Simulation summary

Compound & Symmetry & Method & Density [g/cm³] & Energy above competing phases [meV/atom] & Cohesive energy [eV/atom] \\
\hline
NaMg$_2$GaTe$_4$ & I$\bar{4}$2m, No. 121 & r²SCAN+rVV10 & 4.04 & 29 & 3.07 \\